We ran HSE06 at r²SCAN's lattice on C on O's site next to Sc on Hf's site in monoclinic HfO2 (space group P21/c) (charge 0, at a 3-fold site of O, C1 symmetry, local vibrational mode: the only one, mainly a stretch of O-C) (remark: its lab check passed, but had no case like this) and found that its harmonic vibrational wavenumber is 1092 1/cm. We ran rev-vdW-DF2//r²SCAN+rVV10 on the reaction O-BEt2* + NH3 → O-BEt(NH2)* + C2H6 (co-reactant's ligand exchange; following O-H* + BEt3 → O-BEt2* + C2H6; the grafted B is bonded to one O of the surface) on (101)-oriented alpha-cristobalite SiO₂ with a silanol number of 4.9 OH/nm2 (all single silanols) (lateral cell size 1.63 nm²) (remark: not checked against measurements) and found that its reactant adsorption energy (negative if bound) is -0.87 eV, its energy of the separated products relative to the separated reactants is -1.17 eV, its overall reaction energy at the most favourable site found (isolated reactants → isolated products) is -1.29 eV, its ΔE (separated reactants → adsorbed products, before desorption) is -1.14 eV and its desorption energy of the gas-phase product is -0.04 eV. We ran HISS on an unsaturated bond on a Si atom bonded to three C atoms, close to the interface of Al₂O₃ on 4H-SiC(0001) (0.8 Å into the 4H-SiC from interface 1, the Si face, (0001), of 4H-SiC against Al2O3, total charge 0, reaction: Si• + HCl → Si-Cl + H) (remark: one path at one site in one model; a doubtful saddle; no saddle lies above both ends; not checked against measurements) and found that its ETS − E(DB⁰) − E(HCl, gas) is 1.10 eV. When Ni migration by the interstitial mechanism in anatase TiO2 (space group I41/amd) (path: the lowest for long-range travel, charge +2) is calculated with PBEsol (remark: a rival form or path lies close; the supercell may bias an open shell's anisotropy; not checked against measurements), the lowest principal value of the migration dipole tensor, P_saddle − ⟨P_ground⟩ with the ground state averaged over its orientations (positive when it dilates the lattice) is -5.5 eV, the middle eigenvalue of ΔP = P_saddle − ⟨P_ground state⟩, with ⟨ ⟩ the average over orientations (positive for lattice expansion) is 0.7 eV and the highest principal value of the activation elastic dipole tensor (saddle point minus orientation-averaged ground state, positive for expansion) is 5.1 eV. We ran r2SCAN on a Zn atom (bonded to 4 O; 2.63 Å from the defect) at interstitial H (charge -1; as a hydroxyl; nearest metals In at 2.5 Å, Zn at 2.5 Å, Zn at 2.6 Å, Zn at 2.6 Å and Zn at 2.7 Å) in amorphous In-Zn mixed oxide with a molar In-to-Zn ratio of 1:3 (remark: such values missed their lab check; a learned potential made the glass; it may ionize in a larger cell; metals trap two of the electrons, and in HSE06 such forms are almost never as stable as charge +1; includes a lasting rearrangement of the glass) and found that its QCC C_Q for Zn-67 is 22.8 MHz and its EFG tensor asymmetry is 0.33. We ran HSE06 on r²SCAN geometries on substitutional Cr on the Si site at the Si-core 90° Shockley partial in the basal plane of SiC (space group P6₃mc) (4H polytype, Burgers vector 1/3⟨1-100⟩, line along ⟨11-20⟩, glide plane (0001), core structure: glide set, with the single-period reconstruction, one defect per 12.3 Å of line) (remark: not checked against measurements) and found that its lowest-formation-energy charge state in the dislocation core, EF at midgap is 0.00 e, its thermodynamically stable defect charge state in bulk, midgap Fermi level is 0.00 e, its ε(+1/0) − E_VBM,bulk at the core is 1.28 eV, its ε(0/-1) − E_VBM,bulk at the core is 1.72 eV, its ε(+1/0) − E_VBM in the bulk is 0.01 eV and its ε(0/-1) − E_VBM in the bulk is 2.36 eV. When the reaction NH₃* + F* → NH₂* + HF* on Rh(111) precovered with 11.9 F per nm² (lateral cell area: 1.01 nm²) is calculated with harmonic transition-state theory on optB88-vdW//rev-vdW-DF2 (remark: the same calculation in rev-vdW-DF2 missed its lab check on clean surfaces' barriers; an adsorbed state may be short-lived; the layer rearranges into a higher form than its reference, and a lower one may exist; the barrier may be too high, as the path starts above the reactants' lowest state; the saddle has no imaginary mode on a rigid slab), the log10 of the site-normalized backward rate constant in s⁻¹ at unit coverages, 300 °C is 0.3. We ran PBEsol on HSE06 geometries on an O vacancy with added NH (charge +6; 1.6 Å into the amorphous InGaZn4O7 from the interface; nearest its centre are O at 1.7 Å, O at 1.8 Å and H at 1.9 Å) in a stack of a-HfO₂ on a-InGaZn₄O₇ (remark: atoms' shifts narrowly missed their lab check; one small model of the interface; includes a wider rearrangement of the stack; an unsure alignment; atoms move off their sites; the passivant doesn't stay bonded at the defect) and found that its initial-state shift in the 1s binding energy of one oxygen atom caused by the defect centered 1.7 Å away is 3.33 eV, its initial-state shift in the 1s binding energy of one oxygen atom caused by the defect centered 1.8 Å away is 0.08 eV, its initial-state shift in the 2p binding energy of one zinc atom caused by the defect centered 2.0 Å away is 0.10 eV, its initial-state shift in the 1s binding energy of one oxygen atom caused by the defect centered 2.1 Å away is 3.59 eV, its initial-state shift in the 1s binding energy of one oxygen atom caused by the defect centered 2.5 Å away is 0.50 eV and its initial-state shift in the 4f binding energy of one hafnium atom caused by the defect centered 2.5 Å away is 0.30 eV. We ran r²SCAN on HSE06 geometries on a complex of an Y-for-Zr substitution and an Al-for-Zr substitution in HfZrO₄ (space group Pc) (polar orthorhombic phase, Hf and Zr in alternate (001) planes, charge -1, spin 1/2, about C1 symmetry, nucleus: Hf with 7 O at 2.03 to 2.30 Å, 2.3 Å from the atom with the most spin) (remark: this charge is never the stable one; the isotropic part lacks core polarization) and found that its isotropic hyperfine coupling constant of ¹⁷⁷Hf is -9.66 MHz and its ¹⁷⁷Hf dipolar HFC A_dip (A∥ = A_iso + 2A_dip) is -0.24 MHz. We ran ωB97M-V/SMD//B3LYP-D4 with no outer waters and a literature proton hydration energy on Ge(H₃SiO₄)₂(OH)₂(aq) + H₂O = Ge(H₃SiO₄)₂(OH)₃⁻ + H⁺ (ligand, in any protonation state: silicate) (remark: this method missed its lab check; the method's mean absolute error on like measurements is 4.1 log units) and found that its acidity constant pK_a at 25 °C is 5.5 and its standard reaction free energy ΔG° at 25 °C is 31.5 kJ/mol. When a freestanding NW (wire axis ∥ [100], D = 0.47 nm) of Ni₂Si (space group Pnma) (8-atom Ni₅Si₃ repeat unit, axial transport at 300 K) is calculated with RPBE on rescaled r²SCAN geometries (remark: not checked against measurements; functionals differ widely on its moments), the ballistic conductance Gb is 1.55 G₀, the area-specific ballistic conductance G_bal/A is 0.667 ×10¹⁵ S/m², the bulk-normalized ballistic conductance per area is 1.01, the bulk-normalized conductivity (CRTA, same τ as bulk) is 0.712 and the majority-spin fraction of the ballistic conductance is 46 %. When the reaction Nb-O + H2S → Nb-SH + H-O of one molecule with one Nb-O bond in Nb₂O₅ (amorphous) (lowest of all such bonds tested) is calculated with rev-vdW-DF2 on r²SCAN+rVV10 geometries (remark: barely checked against measurements; a learned potential made the glass; probably about 0.2 eV too low, to judge by coupled cluster on molecules; the search is unsure in glasses with a metal; the molecule may have easier ways to react; the attacked bond doesn't fully break; a higher saddle may lie on the way), the TS energy (relative to the isolated molecule and bare glass) is 0.03 eV. When hexagonal wurtzite GaN with 2.08% anion-site P doping (σ = 0, Ga₄₈PN₄₇ cell, uniform +P → layered hexagonal → −P switching) is calculated with HSE06 on r²SCAN+rVV10 geometries (remark: not checked against measurements), the switching barrier Eb is 492.3 meV per formula unit. When the substitutional-interstitial Mn-C pair (Mn on the Ru site) in Ru (space group P6₃/mmc) (supercell size: 96 sites) is calculated with r2SCAN (remark: not checked against measurements; the functionals find different magnetic states), the Eb of the most stable configuration found (Eb > 0 for attraction) is 0.311 eV. When the reaction MoO2Br2* → MoOBr2* + O* on Mo(321) precovered with 10.8 H per nm² (1.11 nm² cell) is calculated with optB88-vdW//rev-vdW-DF2 (remark: the same calculation in rev-vdW-DF2 missed its lab check on clean surfaces' barriers; it may split as it lands; a ligand has nearly left the adsorbed molecule; further bonds break past the saddle), the energy barrier for the surface reaction from the adsorbed initial state is 0.53 eV. We ran PBEsol on cubic rocksalt (B1) AlN with indium and gadolinium substituting 4.17% and 4.17% of the cations, respectively (fully relaxed, single Al₄₄In₂Gd₂N₄₈ SQS) (remark: not checked against measurements) and found that its a is 4.132 Å.